optB88-vdW//rev-vdW-DF2 predicts that the reaction cyclo[CH2CH2CH2CHCH]* → cyclo[CH2CH2CHCHCH]* + H* on Hf/N-terminated HfN(100) (remark: the same calculation in rev-vdW-DF2 missed its lab check) has a forward barrier E$_{a}$,fwd, referenced to the adsorbed reactant of 0.81 eV and an E$_{TS}$ relative to the gas-phase reactant of -0.51 eV. RPBE//rev-vdW-DF2 gives the reaction SiCl3N(C(CH3)(NCH3))(CH3)* → Me-amd* + SiCl3* on Co/Si-terminated CoSi2(110) (Me-amd: N,N'-dimethylacetamidinate) (remark: a lower, chelated state may have been missed; the saddle is mainly another motion than the bond's breaking; the reactant is unbound in this method, so this means little) a forward barrier E$_{a}$,fwd, referenced to the adsorbed reactant of 1.63 eV. optB88-vdW//rev-vdW-DF2 predicts that *CH$_{3}$C(O)O → *CH$_{2}$C(O)O + *H over Ir(100) (remark: the same calculation in rev-vdW-DF2 missed its lab check) has a forward barrier E$_{a}$,fwd, referenced to the adsorbed reactant of 1.02 eV. RPBE//rev-vdW-DF2 predicts that the surface dissociation step NH$_{3}$* + * → NH$_{2}$* + H* on Al/Ru-terminated RuAl(110) has a forward barrier E$_{a}$,fwd, referenced to the adsorbed reactant of 1.31 eV and an E$_{TS}$ relative to the gas-phase reactant of 0.69 eV. optB88-vdW//rev-vdW-DF2 predicts that the reaction Cu(hfac)(cod)* → Cu(CF3C(O)CC(CF3)O)(cod)* + H* on Al-terminated θ-CuAl2(001) precovered with 13.7 H per nm² (1.83 nm² cell, cod: 1,5-cyclooctadiene, hfac: hexafluoroacetylacetonate) (remark: the same calculation in rev-vdW-DF2 missed its lab check on clean surfaces' barriers; the surface itself rearranges; the layer rearranges into a higher form than its reference, and a lower one may exist; an adsorbed state may be short-lived; it may split as it lands; may include a further rebuilding of the surface) has a forward barrier E$_{a}$,fwd, referenced to the adsorbed reactant of 2.98 eV. rev-vdW-DF2 predicts that the reaction Ni(dmap)2* → Ni(dmap)* + dmap* on Ni/Si-terminated NiSi(111) precovered with 10.4 O per nm² (1.54 nm² cell, dmap: 1-dimethylamino-2-propoxide) (remark: this method missed its lab check on clean surfaces' barriers; the surface itself rearranges; the layer rearranges into a lower form than its reference; an adsorbed state may be short-lived; the layer has a lower arrangement that the search missed; the barrier may be far too high, as the path may not begin at the reactant's lowest pose; counts from the reactant's rearranged layer; the top may be too high, as its layer is in a higher form than the reactant's; may include a further rebuilding of the surface; a lower path may have been missed) has a forward barrier E$_{a}$,fwd, referenced to the adsorbed reactant of 1.62 eV. optB88-vdW//rev-vdW-DF2 predicts that the dissociation of adsorbed MoI$_{4}$ into adsorbed MoI$_{3}$ and I on Zn-precovered Mo(110) (14.3 Zn atoms per nm²) (1.12 nm² cell) (remark: the same calculation in rev-vdW-DF2 missed its lab check on clean surfaces' barriers) has a forward barrier E$_{a}$,fwd, referenced to the adsorbed reactant of 0.32 eV and an E$_{TS}$ relative to the gas-phase reactant of -2.61 eV. optB88-vdW//rev-vdW-DF2 predicts that the reaction Ti(N(CH3)2)3(Cp)* → Ti(N(CH3)2)2(Cp)* + N(CH3)2* on Si-terminated C54-TiSi2(111) precovered with 4.4 I per nm² (1.82 nm² cell) (remark: the same calculation in rev-vdW-DF2 missed its lab check on clean surfaces' barriers; the layer rearranges into a higher form than its reference, and a lower one may exist) has a forward barrier E$_{a}$,fwd, referenced to the adsorbed reactant of 0.86 eV and an E$_{TS}$ relative to the gas-phase reactant of 0.04 eV. optB88-vdW//rev-vdW-DF2 gives the reaction Al(CH3CH(CH2)CH3)3* → Al(CH3CH(CH2)CH3)2* + CH3CH(CH2)CH3* on Al/Ni-terminated NiAl(110) precovered with 1.8 PF3 per nm² (1.64 nm² cell) (remark: the same calculation in rev-vdW-DF2 missed its lab check on clean surfaces' barriers; an adsorbed state may be short-lived; the saddle has no imaginary mode on a rigid slab) a forward barrier E$_{a}$,fwd, referenced to the adsorbed reactant of 0.28 eV. RPBE//rev-vdW-DF2 predicts that the reaction HI* → H* + I* on Rh(111) precovered with 1.9 (MeCp) per nm² (1.57 nm² cell) (remark: a bond is so stretched that an adsorbate may be little more than its pieces; includes a transfer of charge that depends on the cell, and is probably overstated; the saddle is mainly another motion than the bond's breaking) has a forward barrier E$_{a}$,fwd, referenced to the adsorbed reactant of 0.15 eV. optB88-vdW//rev-vdW-DF2 predicts that the reaction SiCl* → Cl* + Si* on Ru/Si-terminated CsCl-type RuSi(110) precovered with 6.2 P per nm² (0.97 nm² cell) (remark: the same calculation in rev-vdW-DF2 missed its lab check on clean surfaces' barriers; the barrier may be too high, as the path starts above the reactants' lowest state; the surface itself rearranges) has a forward barrier E$_{a}$,fwd, referenced to the adsorbed reactant of 0.58 eV and a change in apparent activation energy relative to the clean surface, both measured from the gas phase of 0.19 eV. RPBE//rev-vdW-DF2 predicts that Mo–ring bond cleavage on Si-terminated Mo$_{5}$Si$_{3}$(110) (Mo(cyclo[CCHCHCHCHCH])* → Mo* + cyclo[CCHCHCHCHCH]*) (remark: DFT didn't follow the whole path; the saddle is mainly another motion than the bond's breaking) has a forward barrier E$_{a}$,fwd, referenced to the adsorbed reactant of 2.11 eV.